Calculated properties

α-cristobalite SiO₂(101) slab with single (Q3) silanols at a coverage of 4.9 nm⁻², Sb atom (in C4H11N2Sb; bonded to 2 N, and to O of the surface) of the adsorbed product of the step O-Sb(NMe2)2* + H → O-Sb(NMe2)(NMeCH2)* + H2 (earlier: Sb(NMe2)3 binds at O-H and loses NMe2 as HNMe2), coverage 0.61 per nm² / r2SCAN+rVV10 (remark: the product may have lower forms) / length of the shortest antimony–nitrogen bond 2.03 Å / longest Sb-N bond distance 2.11 Å / Sb–O(surf) bond length 1.97 Å / height relative to the topmost heavy atom of the surface before adsorption 1.4 Å